Calculated properties

formula; space group; system; method; theoretical band gap [eV]; expt.
Rb2KCrF6; Fm-3m; (110) surface, 9.5 Å film; GGA-PBE; 1.88; -
(10-10)-oriented hexagonal Hg2SSe surface; P63mc, #186; film thickness 7.5 Å; DFT-LDA; 0.50; -
cubic Ba2PbHfO6; Fm-3m, #225; -; HSE06@PBE; 4.09; -
BiTaO4; I41/amd; (110) surface, 7.9 Å film; HSE06@PBE; 4.36; bulk BiTaO4 (phase not stated): band gap = 2.7 eV
monoclinic In4SeS3; Pm, #6; -; r²SCAN+D3(BJ)-ATM; 1.68; -
(101)-oriented tetragonal CsMn2P2 surface; I4/mmm, #139; film thickness 7.3 Å; DFT-LDA; 0.00; -
TaNbSe2Te2; -; free-standing 2D crystal; HSE; 0.00; -
monoclinic lithium metaplumbate; C2/c, #15; -; HSE; 2.10; -